the gas-phase ligand exchange Pt(CH3)2(cod) + BH3 → PtH(CH3)(cod) + BH2CH3 (cod: 1,5-cyclooctadiene) was studied in ωB97X-D3(BJ), where its Pt–H internuclear separation for the new bond in the first-listed product equals 1.59 Å, its Mayer bond order (MBO) of the newly formed Pt–H bond in the first product equals 0.92, its charge on Pt in the first product from Hirshfeld population analysis equals 0.27 e, its newly formed B–C bond distance in product 2 equals 1.56 Å, its MBO of the newly formed B–C bond in product 2 equals 1.16 and its Hirshfeld charge on B in the second product equals 0.18 e. Within ωB97X-D3(BJ), the gas-phase ligand exchange Pt(CH3)3Cp + AlH3 → PtH(CH3)3 + AlH2Cp (remark: a species has a lower, rearranged form) is found to have a Pt–H internuclear separation for the new bond in the first-listed product of 1.64 Å, a Mayer bond order (MBO) of the newly formed Pt–H bond in the first product of 0.82 and a charge on Pt in the first product from Hirshfeld population analysis of 0.46 e.